formula & case & theory & remark & result \\
\hline
CH$_{3}$C(C)C(C)CH$_{3}$* dissociation to CH$_{3}$C(C)C(C)CH$_{2}$* + H* on the RuAl(110) surface exposing both Al and Ru & - & RPBE//rev-vdW-DF2 & - & E$_{a}$ from the adsorbed reactant 1.25 eV \\
CH$_{3}$CH$_{2}$OH(a) → CH$_{3}$CH$_{2}$O(a) + H(a) on the Mo(110) surface with a preadsorbed iodine density of 5.3 atoms/nm² & 1.12 nm² surface supercell & r2SCAN+rVV10//rev-vdW-DF2 & the same calculation in rev-vdW-DF2 missed its lab check on clean surfaces' barriers; the layer rearranges into a higher form than its reference, and a lower one may exist & E$_{a}$ from the adsorbed reactant 0.54 eV; activation energy of the reverse reaction from the separately adsorbed products 1.63 eV; difference in gas-referenced transition-state energy between the covered and clean surfaces (covered − clean) 0.39 eV \\
F-transfer step from adsorbed SiF$_{3}$ to the Ir(100) surface, SiF$_{3}$* → SiF$_{2}$* + F* & - & optB88-vdW//rev-vdW-DF2 & the same calculation in rev-vdW-DF2 missed its lab check & E$_{a}$ from the adsorbed reactant 1.29 eV \\
AlH$_{3}$* → AlH$_{2}$* + H* on the Al-terminated D0₂₃ ZrAl$_{3}$(110) surface & - & r2SCAN+rVV10//rev-vdW-DF2 & the same calculation in rev-vdW-DF2 missed its lab check & E$_{a}$ from the adsorbed reactant 0.41 eV; transition-state level on the energy profile, with the gas-phase reactant as zero -2.05 eV \\